First-principles data

the unimolecular gas-phase decomposition of SiF3(OH) to SiF3 + OH was studied in r²SCAN-D4//ωB97X-D3(BJ) (remark: not checked against measurements), where its bond dissociation energy D_0 equals 5.70 eV.
Within PBE0-D3(BJ)//ωB97X-D3(BJ), the gas-phase ion-pair formation e⁻ + Si(NH2)(NMe2)3 → Si(NMe2)3⁺ + NH2⁻ + e⁻ (remark: not checked against measurements) is found to have a thermodynamic threshold (T = 0 K) of 8.98 eV.
Within r²SCAN + T-matrix and Boltzmann transport, La incorporated on the Hf sublattice in monoclinic HfO2 (P21/c) (charge -1, no free-carrier scattering, 1e20 defects/cm³, 300 K, relaxation-time approximation) (remark: this method missed its lab check on dopants that give free carriers; the defect's scattering is probably a little low; the host's anharmonic force constants fit less well than usual) is found to have a frequency below which phonons contribute 50% of κL of 2.2 THz and a phonon mean free path ℓ at which the normalised accumulated κ is 50% of 37 nm.
W incorporated on the Y sublattice in Y3Al5O12 garnet (with the pure elements as reservoirs) was studied in r²SCAN with HSE06 band edges (remark: not checked against measurements), where its ΔHf (EF = E_VBM + Eg/2) equals 6.85 eV and its most stable charge state with the Fermi level at midgap equals 1 e.
Within RPBE//rev-vdW-DF2, the surface reaction TiF2* + H* ⟶ TiF* + HF* on the N/Ti-terminated TiN(100) slab (remark: freeing the products takes more than this barrier; a reactant or product has no intact minimum) is found to have a ΔE‡ from the separately adsorbed reactants of 2.25 eV.
RuSb (Pnma) ((110) top surface, current along [001], single crystal with fully diffuse surfaces) was studied in r²SCAN + a Boltzmann size-effect model (remark: not checked against measurements; its bulk resistivity comes from a calculation that missed its lab check), where its electrical resistivity as a 5 nm thin film at 295 K equals 86.9 micro-ohm cm, its electrical resistivity as a 10 nm thin film at 295 K equals 79.0 micro-ohm cm and its electrical resistivity as a 20 nm thin film at 295 K equals 75.2 micro-ohm cm.
the gas-phase reaction Zn(NMe2)2 → ZnH(NMe2) + MeN=CH2 was studied in transition-state theory on PBE0-D3(BJ) (remark: not checked against measurements), where its log10 k_uni (s⁻¹) in the high-pressure limit at 200 °C equals -5.7, its log10 k_uni (s⁻¹) in the high-pressure limit at 300 °C equals -2.3 and its log10 k_uni (s⁻¹) in the high-pressure limit at 400 °C equals 0.1.
Within ωB97M-V//ωB97X-D3(BJ), the vapor-phase oxidative addition (OA) step Pt(CH3)2(CO) + Si2H6 → Pt(SiH3)2(CH3)2(CO) is found to have an Eckart tunneling correction factor for the highest transition state at 100 °C of 1, an Eckart tunneling correction factor for the highest transition state at 200 °C of 1, an Eckart tunneling correction factor for the highest transition state at 300 °C of 1 and an Eckart tunneling correction factor for the highest transition state at 400 °C of 1.